DFT results

According to r²SCAN, ScIrO4 (P21/c) has a D(E) averaged from about 0.4 eV below to about 0.4 eV above EF of 0.565 states/eV per atom.
According to SevenNet-0 (machine-learned potential), orthorhombic AlSn4 (Ccce, #68) (remark: doubtful: it relaxed to a cell whose proportions differ from the given one's by over 8%) has a mean atomic volume of 27.2 Å^3/atom.
According to r2SCAN+SOC, tetragonal Cu2PSe4 (101) (I-42m, #121) (14.5 Å film) (remark: doubtful: it includes the strain energy of another functional's geometry) has a γ_surf of 0.27 J m-2.
At the GGA-PBEsol level, rhombohedral Mg2InN (11-20) (R-3m, #166) (8.0 Å film) shows a γ_surf of 1.18 J m-2.